orthorhombic Ni3Sn2Sb (space group Cmcm)
functional: DFT (r2SCAN)
shear modulus μ: 59 GPa
Young's modulus E: 153 GPa